1. gas-phase ligand exchange Pt(MeCp)(CH3)3 + AlI3 → Pt(MeCp)(CH3)2I + Al(CH3)I2: ωB97X-D3(BJ) distance between the newly bonded Pt and I atoms in the first product 2.59 Å, Mayer bond index for the Pt-I bond formed in the first product 0.82, Pt Hirshfeld charge (first product) 0.45 e, r_Al–C (new bond in product 2) 1.93 Å, Mayer bond index for the Al-C bond formed in the second product 1.14, Hirshfeld charge of the aluminum atom in the second product 0.44 e